DFT results

tetragonal BPt3Sr in P4mm by SCAN (remark: doubtful: it includes the strain energy of another functional's geometry) => formation energy -0.71 eV per atom
rhombohedral Cd4S3Se2Sn in R3m by r2SCAN meta-GGA => formation energy -0.64 eV per atom
trigonal S6Se2VW3 in P3m1 by optB88-vdW (remark: doubtful: it includes the strain energy of another functional's geometry) => formation energy -0.90 eV per atom
tetragonal In2Pd3Sc in P4/mmm by r2SCAN meta-GGA => formation energy -0.72 eV per atom